crystal; method; direction-averaged CLTE at 300 K (full QHA with r2SCAN) [ppm/°C]; degree of cancellation of the positive thermal expansivity contribution by negative-γ phonon modes at T = 300 K (r2SCAN meta-GGA) [%]; measured
wurtzite magnesium monosulfide; DFT-r2SCAN; 5.5; 35; MgS (cubic, Fm-3m): linear thermal expansion coefficient 14.6 10⁻⁶/K